Computed values

Task: estimate the r2SCAN for the defects, against the other code's G0W0 band edges result for PbGe(BO3)2 [R-3, #148].
Answer: Fermi-level limit for hole doping measured upward from the one-shot GW valence band top 1.78 eV

Task: estimate the r2SCAN for the defects, against the other code's G0W0 band edges result for MgZnSnO4 [Imma, #74].
Answer: Fermi-level limit for hole doping measured upward from the one-shot GW valence band top 2.37 eV and depth of the n-type pinning level below the G₀W₀ quasiparticle CBM -0.19 eV